First-principles data

PET-OMAD-S (machine-learned potential) run on Ti2NbCN2 [P3m1] finished: lowest optical phonon at the zone centre (negative if imaginary) = 154.2 cm⁻¹
PBEsol run on CdAu2Y [Fm-3m], cell parameters taken from YAu2In finished: lowest optical phonon at the zone centre (negative if imaginary) = 64.85 cm⁻¹